Computed values

We ran r2SCAN+rVV10 on SiP2N4S [Pc, no. 7] and found that its volume is 12.8 Å^3/atom.
We ran r2SCAN+rVV10 on MoSbO5 [Pc, no. 7] and found that its volume is 12.5 Å^3/atom.
We ran r²SCAN on Mg5O3 [Immm, no. 71] and found that its volume is 12.3 Å^3/atom.
When Ga2SiO5 [P2_1/c, no. 14] is calculated with r²SCAN, the volume is 10.5 Å^3/atom.